Computed values

| compound | space group | case | theory | remark | result |
|---|---|---|---|---|---|
| Cs3BAs2 | C2/c | (110) surface, 13.5 Å film | r2SCAN | - | electron affinity 0.9 eV |
| In3AlAs4 | P3m1 | (11-20) surface, 10.5 Å film | r2SCAN | - | calculated smallest direct gap 1.352 eV |
| monoclinic V5TaC6 | #12 | - | r²SCAN+D3(BJ) | - | calculated band gap 0.0 eV |
| Hf3VS2Se6 | Cm | sheet, 1 layer | r²SCAN+D3(BJ) | - | mean distance to the nearest neighbour 2.545 Å; height between the outermost atoms 3.169 Å; lattice constant a 3.681 Å; lattice constant b 12.59 Å |
| tetragonal NiMnCaP2 | #119 | - | MACE-MPA-0 (machine-learned potential) | without LO-TO splitting | top optical phonon 298 cm-1 |
| 4Hc-tantalum(IV) selenide | - | - | rev-vdW-DF2 | - | density of states within about 0.4 eV of the Fermi level 0.672 states/eV per atom |
| Ti3W2Zn | P4/mmm | (110) surface, 4.5 Å film | PBEsol | - | surface energy 2.4 J/m2 |
| tetragonal CoFe4Mn4 | #139 | - | PBEsol | - | net moment 1.6 μB/atom |
| trigonal Al3FeZr3Si2 | #157 | neutral Fe on the Zr site (Fe_Zr), 27-atom cell | LAK | - | largest spin moment on one atom 3.157 μB |
| RbLi2F3 | I4/mmm | (100) surface, 7.7 Å film | PET-MAD-S 1.6 (machine-learned potential) | - | surface energy 0.5 J/m2 |
| hexagonal IrTiGe | #187 | - | MACE-MPA-0 (machine-learned potential) | - | volume 15 Å³/atom |
| hexagonal Co2NiGe2 | #187 | - | r2SCAN | not the ground state | energy of formation -0.1 eV/atom |